Computed values

Formula & Space group & Case & Functional & Result & experiment \\
\hline
potassium lithium magnesium oxide KLiMgO2 & C2/m, No. 12 & Li-site Cd, on 1 of 6 sublattice sites & r2SCAN meta-GGA & calculated largest eigenvalue gap in the neighborhood of the Fermi level 2.878 eV; calculated energy gap between occupied and unoccupied states 0.000 eV & - \\
SrCu2O2 & I41/amd & - & MS2 & calculated largest eigenvalue gap in the neighborhood of the Fermi level 1.807 eV; calculated energy gap between occupied and unoccupied states 1.807 eV & band gap 3.3 eV (298 K) \\
Ca4NiO6 & R-3c & Pd substituting for Ni, 1 in 4 & HSE06 hybrid DFT & calculated largest eigenvalue gap in the neighborhood of the Fermi level 3.021 eV; calculated energy gap between occupied and unoccupied states 3.021 eV & - \\
sodium magnesium bismuth oxide Na3Mg2BiO6 & C2/m, No. 12 & neutral vacancy on the Mg sublattice, supercell of 36 atoms & HSE06 hybrid DFT & calculated largest eigenvalue gap in the neighborhood of the Fermi level 2.916 eV; calculated energy gap between occupied and unoccupied states 0.062 eV; total spin moment per cell 2 μ_B; max. atomic spin moment m_s 0.422 μ_B & - \\